crystal & symmetry & method & result \\
\hline
ordered Mg0.8Cd0.2S0.6Se0.4 & R3m, rhombohedral & DFT (r2SCAN) & average electron effective mass 0.35 m0 \\
UGe3 & Pm-3m & DFT (r2SCAN) & density of states within about 0.4 eV of the Fermi energy 0.905 states/eV per atom; highest Γ-point phonon frequency of the simulation cell 195.2 cm^-1 \\